Within PET-OMat-S (machine-learned potential), Al4GaN2As3 (space group R3m, #160) is found to have an elastic stiffness coefficient c44 of 34.44 GPa, an isotropic Poisson ratio (VRH) of 0.324, a Vickers hardness (empirical model) of 4.980 GPa, an isotropic aggregate VP of 5.671 km s⁻¹, a polycrystalline transverse sound velocity of 2.891 km s⁻¹ and a Debye characteristic temperature from elastic data of 367.2 K.